[HISS] trirutile NiO6Ta2, Mn-on-Ta substitution (MnTa), 1/8 substitution (remark: doubtful): total spin magnetic moment of the cell = 10 μ_B
[HSEsol] tetragonal Au2Y (I4/mmm): calculated band gap Eg = 0.00 eV
[DFT-LDA] hexagonal Ge2SiTa3V3 (P-62m) (remark: doubtful: it includes the strain energy of another functional's geometry): excess enthalpy over a mechanical mixture of P-62m TaVGe and P-62m TaVSi = -12.41 meV atom⁻¹
[HSE] cubic F6GaNb (Fm-3m), (001) surface plane, d_slab = 13.4 Å: electron affinity χ = 4.11 eV
[vdW-DF3-opt1] Ti2WAl (P4/mmm): average DOS within approximately ±0.4 eV of the Fermi level = 0.671 states/eV per atom
[GGA-PBEsol] HfPd2Cu (Pmmn), Ti substituting for Hf, 1 in 8: average DOS within approximately ±0.4 eV of the Fermi level = 0.430 states/eV per atom
[GAM] tetragonal Al4CoCuNiPt (I4mm) (remark: doubtful: it includes the strain energy of another functional's geometry): formation enthalpy = -0.54 eV atom⁻¹
[HSE] monoclinic BiLaO2Se (P21/m), (010) surface plane, d_slab = 4.1 Å: electron affinity χ = 1.82 eV
[PET-OMat-S (machine-learned potential)] tetragonal ordered ZnSe0.5Te0.5 (I-42d), (110) surface plane, d_slab = 18.6 Å: specific surface energy = 0.25 J/m²
[HSE] CdHg2Zn2Se5 (R3m), (11-20) surface, 4.2 Å film: electron affinity χ = 3.65 eV
[r²SCAN-L] CaPdIn2, (001) film, about 8 Å thick, with Sn for the outermost In: workfunction = 4.23 eV
[HSE] rhombohedral AuMg4Pd2Rh (R-3m), neutral Au vacancy (VAu), 32-atom simulation cell, with respect to the elemental phases (remark: doubtful: it includes the strain energy of another functional's geometry): formation enthalpy = 1.23 eV
[r²SCAN] Pd3Bi (Pmma), neutral Bi vacancy (site 1 of 2), 32-atom cell: average DOS within approximately ±0.4 eV of the Fermi level = 0.551 states/eV per atom
[r²SCAN+rVV10] hexagonal RhRu3 (P-6m2), Co-on-Rh substitution (CoRh) (site 2 of 2), with 11.1% cobalt: average DOS within approximately ±0.4 eV of the Fermi level = 0.888 states/eV per atom, spin polarization near EF = 1.25 %, largest local magnetic moment (spin contribution) = 1.850 μ_B
[r²SCAN] In4GaP5 (I-4): hole conductivity effective mass (directional harmonic mean) = 0.181 m0
[PET-OMat-S+D3(BJ) (machine-learned potential)] tetragonal Al2SrTe4 (P4/nbm), Mg-on-Al substitution (MgAl) (site 2 of 2), 1/8 substitution: substitution energy = -0.13 eV